Simulation summary

| Crystal | System | Theory | Remark | Result |
|---|---|---|---|---|
| As_Se-substituted γ-InSe (R3m) at an As fraction of 6.25% on the Se site, 1.1×10²¹ cm⁻³ | bulk layered host, neutral dopants in periodic supercell geometry at the site neighboring 3 In (bottom half of the layer in z), lattice held at undoped r2SCAN+rVV10 values, site sym. 3m, w/o SOC | TASK on r²SCAN+rVV10 geometries | not checked against measurements; another form is close in energy, and other methods may prefer it; the mass is rough, as the band is strongly mixed | ratio of doped to pristine band group velocity at the Fermi level, with supercell folding corrected for 1 |
| In2O3 (Ia-3) with Y on 1.56% of the In sites (4.8×10²⁰ cm⁻³) | periodic array of neutral dopants, site beside 6 O, at the undoped r2SCAN lattice, site symmetry 2, no spin-orbit coupling | r2SCAN meta-GGA | not checked against measurements; another form is close in energy, and other methods may prefer it | conduction band velocity normalized to the undoped band's at the level one electron per dopant would reach (corrected for the dopant array's band folding) 0.99; unfolded conduction-band spectral weight at the Fermi level expected for one electron per dopant 98 %; Y character of the conduction band at the Fermi level corresponding to one electron per dopant 0.3 %; projected weight of the undoped conduction band on the atom to be replaced, at the level one electron per dopant would reach 0.9 % |
| MgZnO2 (Pmc21) with F on 1.56% of the O sites (6.6×10²⁰ cm⁻³) | ordered alloy, periodic array of neutral dopants, site beside 2 Mg and 2 Zn, at the undoped r2SCAN lattice, site symmetry m, no spin-orbit coupling | r2SCAN meta-GGA | not checked against measurements; another form is close in energy, and other methods may prefer it | ratio of doped to pristine band group velocity at the Fermi level, with supercell folding corrected for 0.99; spectral weight retained by the unfolded band at E_F 98 %; F character of the band at the Fermi surface 0.8 %; Fermi-surface band character from the original atom on the dopant site, before substitution 1.0 % |
| 2H-MoTe2 (P63/mmc) with Ge on 2.08% of the Te sites (5.4×10²⁰ cm⁻³) | bulk layered crystal, periodic array of neutral dopants, at the undoped r2SCAN+rVV10 lattice, no spin-orbit coupling | r²SCAN on r²SCAN+rVV10 geometries | not checked against measurements | normalised unfolded VB group velocity vs. the undoped VB, at the one-hole-per-dopant Fermi level 0.73; Bloch character retained by the unfolded valence band at the energy to which one hole per dopant would empty it 75 %; Ge-projected weight of the valence band at the energy reached by one hole per dopant 0.7 %; replaced-atom fraction of the undoped host valence band at the level that one hole per dopant would reach 0.6 % |
| B-doped InSb (F-43m, 4.5×10²⁰ cm⁻³, 3.12% of In sites substituted) | periodic dopant array, charge state q = 0, cell fixed to the undoped r2SCAN+rVV10 lattice, no SOC | HSE06 on r²SCAN geometries | not checked against measurements | conduction band velocity normalized to the undoped band's at the level one electron per dopant would reach (corrected for the dopant array's band folding) 0.98; unfolded conduction-band spectral weight at the Fermi level expected for one electron per dopant 93 %; B character of the conduction band at the Fermi level corresponding to one electron per dopant 3.3 %; projected weight of the undoped conduction band on the atom to be replaced, at the level one electron per dopant would reach 1.7 % |
| Cd-substituted GaAlAs2 (P-4m2, 12.5% of the Ga sublattice, dopant concentration 1.4×10²¹ cm⁻³) | chemically ordered alloy, periodic neutral impurities, r2SCAN lattice of the undoped host, spin-orbit coupling neglected | r2SCAN meta-GGA | not checked against measurements | ratio of doped to pristine band group velocity at the Fermi level, with supercell folding corrected for 0.94; spectral weight retained by the unfolded band at E_F 71 %; Cd character of the band at the Fermi surface 6.7 %; Fermi-surface band character from the original atom on the dopant site, before substitution 1.9 % |
| InGaZnO4 (R3m) with Ce on 11.1% of the Zn sites (1.4×10²¹ cm⁻³) | crystal with Ga and Zn in separate layers, periodic array of neutral dopants, at the undoped r2SCAN lattice, no spin-orbit coupling | HSE06 on r²SCAN geometries | not checked against measurements | ratio of doped to pristine band group velocity at the Fermi level, with supercell folding corrected for 1.01; spectral weight retained by the unfolded band at E_F 95 %; Ce character of the band at the Fermi surface 1.1 %; Fermi-surface band character from the original atom on the dopant site, before substitution 0.9 % |